With r2SCAN + dilute-defect thermodynamics, we obtain for interstitial Hf in Al3Hf [I4/mmm] (in an open site, not as a dumbbell, lowest such form found, D022 structure) (remark: not checked against measurements) an effective (Arrhenius) formation energy at 300 °C (stoichiometric crystal) of 3.53 eV, an effective (Arrhenius) formation energy at 300 °C (0.2 at.% excess Al) of 5.27 eV and an effective (Arrhenius) formation energy at 300 °C (0.2 at.% excess Hf) of 2.81 eV.

With PBEsol + dilute-defect thermodynamics, we obtain for the hafnium vacancy (VHf) in HfAl [Cmcm] (remark: the same calculation in r2SCAN missed its lab check on diffusion in compounds) an effective (Arrhenius) formation energy at 300 °C (stoichiometric crystal) of 2.94 eV, an effective (Arrhenius) formation energy at 300 °C (0.2 at.% excess Al) of 2.35 eV and an effective (Arrhenius) formation energy at 300 °C (0.2 at.% excess Hf) of 3.53 eV.

With PBEsol + dilute-defect thermodynamics, we obtain for the aluminum vacancy (VAl) in zirconium trialuminide [I4/mmm] (Strukturbericht D023, Wyckoff position of multiplicity 4, point symmetry -4m2) (remark: the same calculation in r2SCAN missed its lab check on diffusion in compounds) an effective (Arrhenius) formation energy at 300 °C (stoichiometric crystal) of 2.09 eV, an effective (Arrhenius) formation energy at 300 °C (0.2 at.% excess Al) of 2.57 eV and an effective (Arrhenius) formation energy at 300 °C (0.2 at.% excess Zr) of 1.70 eV.

Calculations on the platinum vacancy (VPt) in platinum dialuminide [Fm-3m] with RPBE + dilute-defect thermodynamics (remark: the same calculation in r2SCAN missed its lab check on diffusion in compounds) yield an effective (Arrhenius) formation energy at 300 °C (stoichiometric crystal) of 1.61 eV, an effective (Arrhenius) formation energy at 300 °C (0.2 at.% excess Al) of 0.83 eV and an effective (Arrhenius) formation energy at 300 °C (0.2 at.% excess Pt) of 2.18 eV.

Calculations on Ti on Si's site paired with interstitial Si in Ti5Si3 [P63/mcm] (lowest such form found) with r2SCAN + dilute-defect thermodynamics (remark: not checked against measurements; uses lower magnetic states in which it wasn't relaxed) yield an effective (Arrhenius) formation energy at 300 °C (stoichiometric crystal) of 2.74 eV, an effective (Arrhenius) formation energy at 300 °C (0.2 at.% excess Si) of 3.71 eV and an effective (Arrhenius) formation energy at 300 °C (0.2 at.% excess Ti) of 2.14 eV.

With RPBE + dilute-defect thermodynamics, we obtain for a silicon-on-titanium antisite defect (SiTi) in titanium disilicide [Fddd] (a shortest, b intermediate, c longest) (remark: not checked against measurements) an effective (Arrhenius) formation energy at 300 °C (stoichiometric crystal) of 2.80 eV, an effective (Arrhenius) formation energy at 300 °C (0.2 at.% excess Si) of 0.00 eV and an effective (Arrhenius) formation energy at 300 °C (0.2 at.% excess Ti) of 5.11 eV.

Calculations on a palladium-on-aluminum antisite defect (PdAl) in Pd<sub>2</sub>Al<sub>3</sub> [P-3m1] (Wyckoff site with 2 equivalent positions per conventional cell, oriented site-symmetry symbol 3m.) with RPBE + dilute-defect thermodynamics (remark: not checked against measurements) yield an effective (Arrhenius) formation energy at 300 °C (stoichiometric crystal) of 2.15 eV, an effective (Arrhenius) formation energy at 300 °C (0.2 at.% excess Al) of 2.65 eV and an effective (Arrhenius) formation energy at 300 °C (0.2 at.% excess Pd) of 1.32 eV.

With RPBE + dilute-defect thermodynamics, we obtain for Al vacancy in Al3Ni [Pnma] (site of multiplicity 8 and symmetry 1) (remark: the same calculation in r2SCAN missed its lab check on diffusion in compounds) an effective (Arrhenius) formation energy at 300 °C (stoichiometric crystal) of 1.41 eV, an effective (Arrhenius) formation energy at 300 °C (0.2 at.% excess Al) of 1.73 eV and an effective (Arrhenius) formation energy at 300 °C (0.2 at.% excess Ni) of 1.17 eV.

Calculations on the copper vacancy (VCu) in Cu<sub>3</sub>Al [Pmmn] (site multiplicity 2, site symmetry mm2, a < b) with PBEsol + dilute-defect thermodynamics (remark: the same calculation in r2SCAN missed its lab check on diffusion in compounds) yield an effective (Arrhenius) formation energy at 300 °C (stoichiometric crystal) of 1.03 eV, an effective (Arrhenius) formation energy at 300 °C (0.2 at.% excess Al) of 0.93 eV and an effective (Arrhenius) formation energy at 300 °C (0.2 at.% excess Cu) of 1.12 eV.

With RPBE + dilute-defect thermodynamics, we obtain for interstitial Ni in Ni2Si [Pnma] (Ni-Ni dumbbell on Ni's site, oriented about ⟨001⟩) (remark: not checked against measurements) an effective (Arrhenius) formation energy at 300 °C (stoichiometric crystal) of 3.00 eV, an effective (Arrhenius) formation energy at 300 °C (0.2 at.% excess Ni) of 2.73 eV and an effective (Arrhenius) formation energy at 300 °C (0.2 at.% excess Si) of 3.79 eV.

Calculations on a copper-on-aluminum antisite defect (CuAl) in Cu<sub>2</sub>Al<sub>3</sub> [P-3m1] (Wyckoff site with 2 equivalent positions per conventional cell, oriented site-symmetry symbol 3m.) with RPBE + dilute-defect thermodynamics (remark: not checked against measurements) yield an effective (Arrhenius) formation energy at 300 °C (stoichiometric crystal) of 0.16 eV, an effective (Arrhenius) formation energy at 300 °C (0.2 at.% excess Al) of 0.18 eV and an effective (Arrhenius) formation energy at 300 °C (0.2 at.% excess Cu) of 0.15 eV.

With PBEsol + dilute-defect thermodynamics, we obtain for the yttrium vacancy (VY) in Al<sub>2</sub>Y [Fd-3m] (remark: the same calculation in r2SCAN missed its lab check on diffusion in compounds) an effective (Arrhenius) formation energy at 300 °C (stoichiometric crystal) of 1.90 eV, an effective (Arrhenius) formation energy at 300 °C (0.2 at.% excess Al) of 0.77 eV and an effective (Arrhenius) formation energy at 300 °C (0.2 at.% excess Y) of 3.05 eV.

Calculations on a native silicon interstitial (Si<sub>i</sub>) in ruthenium monosilicide [Pm-3m] ((Si-Si)_Si dumbbell interstitial, ~⟨02-1⟩ orientation) with r2SCAN + dilute-defect thermodynamics (remark: not checked against measurements) yield an effective (Arrhenius) formation energy at 300 °C (stoichiometric crystal) of 6.45 eV, an effective (Arrhenius) formation energy at 300 °C (0.2 at.% excess Ru) of 6.90 eV and an effective (Arrhenius) formation energy at 300 °C (0.2 at.% excess Si) of 6.00 eV.

With r2SCAN + dilute-defect thermodynamics, we obtain for a platinum-on-silicon antisite defect (PtSi) in diplatinum silicide [I4/mmm] (remark: not checked against measurements) an effective (Arrhenius) formation energy at 300 °C (stoichiometric crystal) of 2.87 eV, an effective (Arrhenius) formation energy at 300 °C (0.2 at.% excess Pt) of 1.12 eV and an effective (Arrhenius) formation energy at 300 °C (0.2 at.% excess Si) of 5.77 eV.

With r2SCAN + dilute-defect thermodynamics, we obtain for the aluminum vacancy (VAl) in Ni<sub>2</sub>Al<sub>3</sub> [P-3m1] (Wyckoff site with 1 equivalent positions per conventional cell, oriented site-symmetry symbol -3m.) (remark: this method missed its lab check on diffusion in compounds) an effective (Arrhenius) formation energy at 300 °C (stoichiometric crystal) of 3.02 eV, an effective (Arrhenius) formation energy at 300 °C (0.2 at.% excess Al) of 3.25 eV and an effective (Arrhenius) formation energy at 300 °C (0.2 at.% excess Ni) of 2.64 eV.

With RPBE + dilute-defect thermodynamics, we obtain for interstitial Ca in Al2Ca [Fd-3m] (in an open site, not as a dumbbell, lowest such form found) (remark: not checked against measurements) an effective (Arrhenius) formation energy at 300 °C (stoichiometric crystal) of 4.88 eV, an effective (Arrhenius) formation energy at 300 °C (0.2 at.% excess Al) of 5.67 eV and an effective (Arrhenius) formation energy at 300 °C (0.2 at.% excess Ca) of 3.75 eV.

With r2SCAN + dilute-defect thermodynamics, we obtain for a silicon-on-yttrium antisite defect (SiY) in yttrium monosilicide [Cmcm] (lowest-energy structure identified) (remark: not checked against measurements; uses lower magnetic states in which it wasn't relaxed) an effective (Arrhenius) formation energy at 300 °C (stoichiometric crystal) of 2.72 eV, an effective (Arrhenius) formation energy at 300 °C (0.2 at.% excess Si) of -0.02 eV and an effective (Arrhenius) formation energy at 300 °C (0.2 at.% excess Y) of 6.88 eV.

With r2SCAN + dilute-defect thermodynamics, we obtain for a tantalum-on-silicon antisite defect (TaSi) in ditantalum silicide [I4/mcm] (remark: not checked against measurements) an effective (Arrhenius) formation energy at 300 °C (stoichiometric crystal) of 3.64 eV, an effective (Arrhenius) formation energy at 300 °C (0.2 at.% excess Si) of 6.35 eV and an effective (Arrhenius) formation energy at 300 °C (0.2 at.% excess Ta) of 0.00 eV.

With RPBE + dilute-defect thermodynamics, we obtain for Hf vacancy in HfSi2 [Cmcm] (remark: the same calculation in r2SCAN missed its lab check on diffusion in compounds) an effective (Arrhenius) formation energy at 300 °C (stoichiometric crystal) of 0.57 eV, an effective (Arrhenius) formation energy at 300 °C (0.2 at.% excess Hf) of 1.70 eV and an effective (Arrhenius) formation energy at 300 °C (0.2 at.% excess Si) of 0.00 eV.

Calculations on a native silicon interstitial (Si<sub>i</sub>) in lutetium monosilicide [Cmcm] (most stable open-site configuration found, dumbbells excluded) with RPBE + dilute-defect thermodynamics (remark: not checked against measurements) yield an effective (Arrhenius) formation energy at 300 °C (stoichiometric crystal) of 3.17 eV, an effective (Arrhenius) formation energy at 300 °C (0.2 at.% excess Lu) of 5.02 eV and an effective (Arrhenius) formation energy at 300 °C (0.2 at.% excess Si) of 1.94 eV.

Calculations on a molybdenum-on-silicon antisite defect (MoSi) in trimolybdenum silicide [Pm-3n] with r2SCAN + dilute-defect thermodynamics (remark: not checked against measurements) yield an effective (Arrhenius) formation energy at 300 °C (stoichiometric crystal) of 1.92 eV, an effective (Arrhenius) formation energy at 300 °C (0.2 at.% excess Mo) of 0.00 eV and an effective (Arrhenius) formation energy at 300 °C (0.2 at.% excess Si) of 3.85 eV.

With r2SCAN + dilute-defect thermodynamics, we obtain for a native silicon interstitial (Si<sub>i</sub>) in pentamolybdenum trisilicide [I4/mcm] (near-⟨001⟩ Si-Si split interstitial on the Si site) (remark: not checked against measurements) an effective (Arrhenius) formation energy at 300 °C (stoichiometric crystal) of 4.94 eV, an effective (Arrhenius) formation energy at 300 °C (0.2 at.% excess Mo) of 5.65 eV and an effective (Arrhenius) formation energy at 300 °C (0.2 at.% excess Si) of 3.88 eV.

Calculations on the aluminum vacancy (VAl) in PtAl [P2<sub>1</sub>3] with RPBE + dilute-defect thermodynamics (remark: the same calculation in r2SCAN missed its lab check on diffusion in compounds) yield an effective (Arrhenius) formation energy at 300 °C (stoichiometric crystal) of 1.47 eV, an effective (Arrhenius) formation energy at 300 °C (0.2 at.% excess Al) of 2.55 eV and an effective (Arrhenius) formation energy at 300 °C (0.2 at.% excess Pt) of 0.77 eV.

With PBEsol + dilute-defect thermodynamics, we obtain for a copper-on-aluminum antisite defect (CuAl) in CuAl [C2/m] (Wyckoff multiplicity 2, site symmetry 2/m, β = 125°) (remark: not checked against measurements) an effective (Arrhenius) formation energy at 300 °C (stoichiometric crystal) of 0.39 eV, an effective (Arrhenius) formation energy at 300 °C (0.2 at.% excess Al) of 0.98 eV and an effective (Arrhenius) formation energy at 300 °C (0.2 at.% excess Cu) of -0.01 eV.

Calculations on a silicon-on-osmium antisite defect (SiOs) in osmium monosilicide [Pm-3m] with PBEsol + dilute-defect thermodynamics (remark: not checked against measurements; uses lower magnetic states in which it wasn't relaxed) yield an effective (Arrhenius) formation energy at 300 °C (stoichiometric crystal) of 2.94 eV, an effective (Arrhenius) formation energy at 300 °C (0.2 at.% excess Os) of 5.32 eV and an effective (Arrhenius) formation energy at 300 °C (0.2 at.% excess Si) of 0.55 eV.

Calculations on an aluminum-on-nickel antisite defect (AlNi) in Ni<sub>5</sub>Al<sub>3</sub> [Cmmm] (2-fold Wyckoff position with mmm symmetry, in the setting with a < b) with r2SCAN + dilute-defect thermodynamics (remark: not checked against measurements) yield an effective (Arrhenius) formation energy at 300 °C (stoichiometric crystal) of 0.43 eV, an effective (Arrhenius) formation energy at 300 °C (0.2 at.% excess Al) of 0.00 eV and an effective (Arrhenius) formation energy at 300 °C (0.2 at.% excess Ni) of 0.86 eV.

With RPBE + dilute-defect thermodynamics, we obtain for a niobium-on-aluminum antisite defect (NbAl) in niobium trialuminide [I4/mmm] (D022, mult. 4, site sym. -4m2) (remark: not checked against measurements) an effective (Arrhenius) formation energy at 300 °C (stoichiometric crystal) of 2.16 eV, an effective (Arrhenius) formation energy at 300 °C (0.2 at.% excess Al) of 4.32 eV and an effective (Arrhenius) formation energy at 300 °C (0.2 at.% excess Nb) of 0.54 eV.

With PBEsol + dilute-defect thermodynamics, we obtain for Si_Co–Co_i defect pair in cobalt disilicide [Fm-3m] (lowest-energy structure identified) (remark: not checked against measurements) an effective (Arrhenius) formation energy at 300 °C (stoichiometric crystal) of 1.28 eV, an effective (Arrhenius) formation energy at 300 °C (0.2 at.% excess Co) of 1.57 eV and an effective (Arrhenius) formation energy at 300 °C (0.2 at.% excess Si) of 1.10 eV.

With RPBE + dilute-defect thermodynamics, we obtain for a native silicon interstitial (Si<sub>i</sub>) in calcium disilicide [R-3m] (near-⟨010⟩ Si-Si split interstitial on the Si site) (remark: not checked against measurements) an effective (Arrhenius) formation energy at 300 °C (stoichiometric crystal) of 2.03 eV, an effective (Arrhenius) formation energy at 300 °C (0.2 at.% excess Ca) of 2.85 eV and an effective (Arrhenius) formation energy at 300 °C (0.2 at.% excess Si) of 1.63 eV.

Calculations on a nickel-on-aluminum antisite defect (NiAl) in nickel monoaluminide [Pm-3m] with PBEsol + dilute-defect thermodynamics (remark: not checked against measurements) yield an effective (Arrhenius) formation energy at 300 °C (stoichiometric crystal) of 0.67 eV, an effective (Arrhenius) formation energy at 300 °C (0.2 at.% excess Al) of 2.00 eV and an effective (Arrhenius) formation energy at 300 °C (0.2 at.% excess Ni) of 0.00 eV.

Calculations on interstitial Si in CoSi [P213] (in an open site, not as a dumbbell, lowest such form found) with r2SCAN + dilute-defect thermodynamics (remark: not checked against measurements) yield an effective (Arrhenius) formation energy at 300 °C (stoichiometric crystal) of 7.00 eV, an effective (Arrhenius) formation energy at 300 °C (0.2 at.% excess Co) of 7.55 eV and an effective (Arrhenius) formation energy at 300 °C (0.2 at.% excess Si) of 5.89 eV.

Calculations on the silicon vacancy (VSi) in nickel disilicide [Fm-3m] with r2SCAN + dilute-defect thermodynamics (remark: this method missed its lab check on diffusion in compounds; which defect holds an off-stoichiometry is unsure) yield an effective (Arrhenius) formation energy at 300 °C (stoichiometric crystal) of 0.61 eV, an effective (Arrhenius) formation energy at 300 °C (0.2 at.% excess Ni) of 0.16 eV and an effective (Arrhenius) formation energy at 300 °C (0.2 at.% excess Si) of 0.90 eV.